Simulation summary

Compound, Space group, System, Functional, Remark, Result
Ta2WAl3, R-3m, -, r2SCAN+SOC, -, formation energy per atom -0.2 eV per atom
CaSn2, #164, -, PET-OMat-S (machine-learned potential), -, cell volume per atom 31 Å3/atom
Ga7AlAs7Sb, #160, -, DFT-PBEsol, -, calculated bandgap 0.0 eV
MgZnSn, #216, -, DFT-PBEsol, -, cell volume per atom 21 Å3/atom
YMoO3, #62, -, MS-PBEl, not the ground state, total magnetic moment per atom 0.6 μ_B/atom
CsCoS2, Immm, -, DFT-r2SCAN, -, total magnetic moment per atom 0.9 μ_B/atom
YbHgSn, #186, -1% biaxial strain in the (0001) plane, DFT-r2SCAN, without LO-TO splitting, maximum zone-center phonon frequency (no LO-TO splitting) 144 cm⁻¹
CaLaPdGa, #216, -, HSEsol, -, second-order elastic constant C44 25.90 GPa; Poisson's ratio (Voigt–Reuss–Hill average) 0.357; isotropic aggregate V_P 3.735 km/s; v_t (polycrystal) 1.763 km/s; elastic Debye temperature θ_D 205.1 K
Hg3Ga3SbAs2Te3, #8, -, optB88-vdW, doubtful: it includes the strain energy of another functional's geometry, formation energy per atom -0.2 eV per atom
C15 TiCo2, #227, +1.8% shear strain between [001] and [110], PET-MAD-S 1.6 (machine-learned potential), -, energy difference ΔE with respect to the unstrained lattice 1.343 meV/atom; stress in shear 2.055 GPa
TaAu3, P4/nmm, -, DFT-r2SCAN, -, minimum optical phonon frequency ω_min at the Γ point (imaginary modes negative) 47.30 cm⁻¹
Sr3PN, #8, -, optPBE-vdW, doubtful: the cell and its end members may not have kept one structure, ΔE_mix vs. C2/m Sr3N2 and C2/m Sr3P2 88.42 meV/atom